{"formula": "RhZnSi2", "sg": "No. 129", "xc": "PBEsol+DMFT", "largest screened d-shell local moment in the paramagnetic phase [Bohr magnetons]": 0.040, "largest instantaneous d-shell magnetic moment [Bohr magnetons]": 1.114, "effective mass enhancement": 1.022}
{"formula": "Co5Ir", "sg": "P4/mmm", "case": "-1% biaxial strain in the (001) plane", "xc": "PBEsol+DMFT", "largest screened d-shell local moment in the paramagnetic phase [Bohr magnetons]": 0.803, "largest instantaneous d-shell magnetic moment [Bohr magnetons]": 1.625, "effective mass enhancement": 2.067}
{"formula": "PtVTiS6", "sg": "No. 8", "case": "under biaxial strain of -1% in the (010) plane", "xc": "PBEsol+DMFT", "largest screened d-shell local moment in the paramagnetic phase [Bohr magnetons]": 0.869, "largest instantaneous d-shell magnetic moment [Bohr magnetons]": 1.907, "effective mass enhancement": 1.797}
{"formula": "Ga4RhRu5Mn2", "sg": "No. 8", "case": "under biaxial strain of +3% in the (010) plane", "xc": "PBEsol+DMFT", "remark": "not the ground state", "largest screened d-shell local moment in the paramagnetic phase [Bohr magnetons]": 3.140, "largest instantaneous d-shell magnetic moment [Bohr magnetons]": 3.409}
{"formula": "TaTiPb2O6", "sg": "No. 123", "xc": "PBEsol+DMFT", "largest screened d-shell local moment in the paramagnetic phase [Bohr magnetons]": 0.305, "largest instantaneous d-shell magnetic moment [Bohr magnetons]": 1.286, "effective mass enhancement": 1.459}
{"formula": "Ni5PdCo", "sg": "No. 44", "xc": "PBEsol+DMFT", "largest screened d-shell local moment in the paramagnetic phase [Bohr magnetons]": 1.495, "largest instantaneous d-shell magnetic moment [Bohr magnetons]": 1.841, "effective mass enhancement": 2.861}
{"formula": "NiCo", "sg": "No. 166", "case": "pressure: 9 GPa", "xc": "PBEsol+DMFT", "largest screened d-shell local moment in the paramagnetic phase [Bohr magnetons]": 0.832, "largest instantaneous d-shell magnetic moment [Bohr magnetons]": 1.621, "effective mass enhancement": 2.195}
{"formula": "NaNiO2", "sg": "P2/c", "xc": "PBEsol+DMFT", "largest screened d-shell local moment in the paramagnetic phase [Bohr magnetons]": 0.976, "largest instantaneous d-shell magnetic moment [Bohr magnetons]": 1.322}
{"formula": "Al2AgPd6", "sg": "No. 69", "xc": "PBEsol+DMFT", "largest screened d-shell local moment in the paramagnetic phase [Bohr magnetons]": 0.017, "largest instantaneous d-shell magnetic moment [Bohr magnetons]": 0.654, "effective mass enhancement": 1.024}
{"formula": "Cr2NbWN4", "sg": "P3m1", "xc": "PBEsol+DMFT", "largest screened d-shell local moment in the paramagnetic phase [Bohr magnetons]": 0.576, "largest instantaneous d-shell magnetic moment [Bohr magnetons]": 2.024, "effective mass enhancement": 1.337}
{"formula": "RhTeCl", "sg": "No. 12", "xc": "PBEsol+DMFT", "largest screened d-shell local moment in the paramagnetic phase [Bohr magnetons]": 0.000, "largest instantaneous d-shell magnetic moment [Bohr magnetons]": 1.145}
{"formula": "Ga3Co4Ge", "sg": "No. 166", "xc": "PBEsol+DMFT", "largest screened d-shell local moment in the paramagnetic phase [Bohr magnetons]": 0.322, "largest instantaneous d-shell magnetic moment [Bohr magnetons]": 1.377, "effective mass enhancement": 1.616}
{"formula": "Rh3Pt2Co2", "sg": "No. 160", "xc": "PBEsol+DMFT", "largest screened d-shell local moment in the paramagnetic phase [Bohr magnetons]": 1.003, "largest instantaneous d-shell magnetic moment [Bohr magnetons]": 1.720, "effective mass enhancement": 1.855}
{"formula": "Sr3RuS6", "sg": "R-3c", "xc": "PBEsol+DMFT", "largest screened d-shell local moment in the paramagnetic phase [Bohr magnetons]": 0.385, "largest instantaneous d-shell magnetic moment [Bohr magnetons]": 1.603, "effective mass enhancement": 1.198}
{"formula": "L10 RhV", "case": "pressure: 12 GPa", "xc": "PBEsol+DMFT", "largest screened d-shell local moment in the paramagnetic phase [Bohr magnetons]": 0.329, "largest instantaneous d-shell magnetic moment [Bohr magnetons]": 1.894, "effective mass enhancement": 1.326}
{"formula": "Mn2LaSiN", "sg": "No. 63", "case": "uniaxially strained by +0.75% along [100]", "xc": "PBEsol+DMFT", "largest screened d-shell local moment in the paramagnetic phase [Bohr magnetons]": 3.574, "largest instantaneous d-shell magnetic moment [Bohr magnetons]": 3.778}
{"formula": "PdCr2Te6", "sg": "No. 162", "case": "+1% [11-20] uniaxial strain, lateral dimensions fixed", "xc": "PBEsol+DMFT", "largest screened d-shell local moment in the paramagnetic phase [Bohr magnetons]": 3.153, "largest instantaneous d-shell magnetic moment [Bohr magnetons]": 3.407}
{"formula": "H8Ni3P2O12", "sg": "P21/c", "xc": "PBEsol+DMFT", "largest screened d-shell local moment in the paramagnetic phase [Bohr magnetons]": 1.894, "largest instantaneous d-shell magnetic moment [Bohr magnetons]": 1.921}
{"formula": "Ag3PdSc4", "sg": "No. 123", "xc": "PBEsol+DMFT", "largest screened d-shell local moment in the paramagnetic phase [Bohr magnetons]": 0.000, "largest instantaneous d-shell magnetic moment [Bohr magnetons]": 0.737, "effective mass enhancement": 1.002}
{"formula": "InCoRe", "sg": "No. 107", "xc": "PBEsol+DMFT", "largest screened d-shell local moment in the paramagnetic phase [Bohr magnetons]": 0.280, "largest instantaneous d-shell magnetic moment [Bohr magnetons]": 1.439, "effective mass enhancement": 1.289}
{"formula": "VS", "sg": "No. 62", "case": "uniaxially strained by +1.6% along [100]", "xc": "PBEsol+DMFT", "largest screened d-shell local moment in the paramagnetic phase [Bohr magnetons]": 0.461, "largest instantaneous d-shell magnetic moment [Bohr magnetons]": 1.904, "effective mass enhancement": 1.562}
{"formula": "Mn3Ir", "sg": "I4/mmm", "case": "+1.2% biaxial strain in the (001) plane", "xc": "PBEsol+DMFT", "largest screened d-shell local moment in the paramagnetic phase [Bohr magnetons]": 1.136, "largest instantaneous d-shell magnetic moment [Bohr magnetons]": 2.345, "effective mass enhancement": 2.393}
{"formula": "Mn3GaVSe8", "sg": "R3m", "case": "+1% biaxial strain in the (0001) plane, other dimensions held", "xc": "PBEsol+DMFT", "largest screened d-shell local moment in the paramagnetic phase [Bohr magnetons]": 2.533, "largest instantaneous d-shell magnetic moment [Bohr magnetons]": 2.934}
{"formula": "AgCo2Nb", "sg": "No. 225", "xc": "PBEsol+DMFT", "largest screened d-shell local moment in the paramagnetic phase [Bohr magnetons]": 0.217, "largest instantaneous d-shell magnetic moment [Bohr magnetons]": 1.750, "effective mass enhancement": 1.525}
{"formula": "RhNiSi3Ge", "sg": "P21/m", "xc": "PBEsol+DMFT", "largest screened d-shell local moment in the paramagnetic phase [Bohr magnetons]": 0.044, "largest instantaneous d-shell magnetic moment [Bohr magnetons]": 1.127, "effective mass enhancement": 1.037}
{"formula": "GaIrFe6", "sg": "No. 166", "xc": "PBEsol+DMFT", "largest screened d-shell local moment in the paramagnetic phase [Bohr magnetons]": 2.230, "largest instantaneous d-shell magnetic moment [Bohr magnetons]": 2.582}
{"formula": "LaNiGa3", "sg": "I4mm", "xc": "PBEsol+DMFT", "largest screened d-shell local moment in the paramagnetic phase [Bohr magnetons]": 0.040, "largest instantaneous d-shell magnetic moment [Bohr magnetons]": 0.983, "effective mass enhancement": 1.092}
{"formula": "CuAl3W10Ti2", "sg": "No. 42", "case": "under biaxial strain of +1.5% in the (001) plane", "xc": "PBEsol+DMFT", "largest screened d-shell local moment in the paramagnetic phase [Bohr magnetons]": 0.127, "largest instantaneous d-shell magnetic moment [Bohr magnetons]": 1.595, "effective mass enhancement": 1.028}
{"formula": "Ni3Sb2", "sg": "No. 72", "xc": "PBEsol+DMFT", "largest screened d-shell local moment in the paramagnetic phase [Bohr magnetons]": 0.054, "largest instantaneous d-shell magnetic moment [Bohr magnetons]": 0.977, "effective mass enhancement": 1.288}
{"formula": "V2B", "sg": "No. 140", "xc": "PBEsol+DMFT", "largest screened d-shell local moment in the paramagnetic phase [Bohr magnetons]": 0.111, "largest instantaneous d-shell magnetic moment [Bohr magnetons]": 1.812, "effective mass enhancement": 1.214}
{"formula": "RhCoNb6", "sg": "No. 200", "xc": "PBEsol+DMFT", "largest screened d-shell local moment in the paramagnetic phase [Bohr magnetons]": 0.328, "largest instantaneous d-shell magnetic moment [Bohr magnetons]": 1.735, "effective mass enhancement": 1.244}
{"formula": "TaCo2Ni", "sg": "I-4m2", "case": "+4.5% shear strain between [100] and [001]", "xc": "PBEsol+DMFT", "largest screened d-shell local moment in the paramagnetic phase [Bohr magnetons]": 0.501, "largest instantaneous d-shell magnetic moment [Bohr magnetons]": 1.489, "effective mass enhancement": 1.734}